DFT results

AlAu$_{2}$Ag$_{5}$ [No. 55], (041)-oriented surface
functional: r2SCAN
surface energy: 0.93 J/m²

LuKSe$_{2}$ [No. 166]
functional: HSE06
calculated band gap: 2.84 eV

YSb$_{15}$O$_{24}$ [No. 6]
functional: r2SCAN
density-of-states mass of the electrons: 3.92 mₑ
density-of-states mass of the holes: 5.35 mₑ
electrons' least distance to the next band, among the states near their edge: 0.03 eV
electron mass in the lightest direction: 0.49 mₑ
distance from the electrons' edge to the other spin's: 0.00 eV
electrons' distance to the next band at their edge: 0.25 eV

Pt$_{5}$Mg$_{3}$ [No. 65]
functional: r2SCAN
density: 14.19 g/cm³
energy above competing phases: 1 meV/atom
cohesive energy: 4.96 eV/atom
states at Fermi level: 0.49 per eV per atom

PbHgBa [No. 12]
functional: r2SCAN+rVV10
bulk modulus: 37 GPa

Co$_{23}$Zr$_{6}$ [No. 225]
functional: r2SCAN+rVV10
shear modulus: 91 GPa
Young's modulus: 234 GPa

CeNBr [No. 129], H at an interstitial site
functional: the study of a defect in HSE06 (with r2SCAN's lattice and size correction)
defect's donor level by HSE06, below the conduction-band bottom: 1.20 eV
defect's deepest level by HSE06, from the nearer band edge: 1.20 eV
formation energy of interstitial H⁺ at the valence-band top, from H2 gas, by HSE06: -0.78 eV

BiLaSe [No. 129], neutral Se vacancy, under selenium-rich conditions
functional: r2SCAN+rVV10
formation energy: 4.10 eV

CdZn2Te3 [Cc]
functional: HSE06+D3
calculated band gap: 2.13 eV

GaSc$_{2}$S [No. 63], neutral Ga vacancy
functional: r2SCAN
change of the net moment by a vacancy: 0.00 μB

In$_{16}$AgTi$_{47}$ [No. 8]
functional: r2SCAN
remark: the magnetic order is undecided
largest atomic moment: 1.12 μB
magnetisation: 0.00 T
size of the spin polarisation at Fermi level: 0.00 %

BeY$_{2}$O$_{4}$ [No. 62]
functional: r2SCAN+U ΔSCF, scaled to measurement
estimated energy of Ce³⁺'s lowest 4f-5d absorption: 3.07 eV

Ti2SnO6 [P42/mnm], F on O's site
functional: the study of a defect in HSE06 (with r2SCAN's lattice and size correction)
dopant donor level below the conduction-band bottom, by HSE06: 0.21 eV
defect's deepest level by HSE06, from the nearer band edge: 0.21 eV

rock-salt ScP
functional: r2SCAN
resistivity at 300 K of a square wire 8 nm wide in r2SCAN: 62.7 μΩ cm

Zr$_{2}$PbO$_{2}$ [No. 139], F at an interstitial site
functional: r2SCAN
binding energy of one added F atom: 3.26 eV
volume that one added F atom takes up: 11.7 Å³
change of the cell's net moment with one F atom added: 0.00 μB

BiGeTe$_{3}$ [No. 148]
functional: HSE06
calculated least direct gap: 1.04 eV
calculated band gap with spin-orbit coupling: 0.37 eV

LiMnSi2O6 [C2/c]
functional: r2SCAN+U
volume: 10.5 Å³ per atom

SnZnSbP [No. 9]
functional: G0W0 from r2SCAN (with r2SCAN's spin-orbit coupling added)
calculated least direct gap by G0W0 with spin-orbit coupling: 0.75 eV
calculated excess of the least direct gap over the band gap by G0W0 with spin-orbit coupling: 0.00 eV

ScInN2 [Pna21]
functional: derived from a search for surface states (r2SCAN)
remark: may differ on a face or cut of like energy
share of the crystal's semilocal gap that the face keeps: 67 %

ThCu$_{2}$K$_{2}$S$_{4}$ [No. 12]
functional: r2SCAN
electronic permittivity by r2SCAN: 5.34

Mo2GaC MAX phase [P63/mmc], interstitial Fe
functional: r2SCAN
remark: with the framework broken
binding energy of one added Fe atom: -1.40 eV

Ag$_{3}$BaF$_{6}$ [No. 65], (021)-oriented surface
functional: the study of adsorption in HSE06 (starting from r2SCAN's structures)
adsorption energy of CO by HSE06: 0.01 eV

Ga$_{15}$Cu$_{16}$BiTe$_{16}$S$_{16}$ [No. 1]
functional: r2SCAN with spin-orbit coupling
spin splitting at the conduction edge in r2SCAN: 4 meV
linear coefficient of the conduction edge's spin splitting in r2SCAN: 0.36 eV Å
share of Rashba's pattern in the conduction edge's spins in r2SCAN: 91 %
share of the conduction edge's spins on one axis in r2SCAN: 59 %
overall share of the conduction edge's spins on one axis in r2SCAN: 58 %
valley splitting of the valence edge in r2SCAN: 0.000 meV

ZrNiZn4 [R3m], (10-11) surface
functional: RPBE
adsorption energy of O by RPBE: -0.55 eV
adsorption energy of CO by RPBE: -1.10 eV
adsorption energy of O less that of CO by RPBE: 0.55 eV